Computed values

tetragonal ordered Hf₀.₂₅Zr₀.₇₅N (P4/mmm), (001)-plane biaxial strain: -1.2%; DFT-PBE; strain perpendicular to the (001) plane: 0.562 %
double perovskite strontium copper tellurate, (001)-plane biaxial strain: +0.8%; DFT-r2SCAN; strain perpendicular to the (001) plane: -1.002 %
tetragonal PbSrNb₂O₆ (P4/mmm), (001)-plane biaxial strain: +2.4%; DFT-r2SCAN; strain perpendicular to the (001) plane: -1.488 %
HfNi12Ga3 (P4/mmm), +1% biaxial strain in the (001) plane; DFT (LDA); strain perpendicular to the (001) plane: -1.357 %
tetragonal B₃Al₂Sb₅ (I4̄m2), (001)-plane biaxial strain: +1%; DFT-PBE; strain perpendicular to the (001) plane: -0.696 %
tetragonal ZrCrN₂ (P4/mmm), (001)-plane biaxial strain: +2.25%; DFT-PBEsol; strain perpendicular to the (001) plane: -0.714 %
HfSnSi2O8 (I-4m2), -1.5% biaxial strain in the (001) plane; DFT-PBEsol; strain perpendicular to the (001) plane: 1.023 %
tetragonal La₂CoO₄ (I4/mmm), (001)-plane biaxial strain: +2%; DFT-PBEsol; strain perpendicular to the (001) plane: -1.615 %